IGZO (P2/m), Hf_In–Oᵢ center, Ga and Zn ordered in rows, charge +1, on the In site with 6 O at 2.17 to 2.23 Å and the O site with 1 Ga at 1.94 Å and 3 In at 2.21 to 2.23 Å, atom: O with 1 O at 1.46 Å, 1 Ga at 1.98 Å and 1 Hf at 2.19 Å, part of the defect
functional: r²SCAN ΔSCF
remark: such values missed their lab check
O 1s core-level binding energy shift relative to the average over O sites in the perfect crystal: 2.03 eV
initial-state contribution to the O 1s core-level shift relative to the average over O sites in the perfect crystal: 1.69 eV
core-hole screening component of the O 1s XPS chemical shift with respect to the mean over oxygen sites in the defect-free crystal: 0.34 eV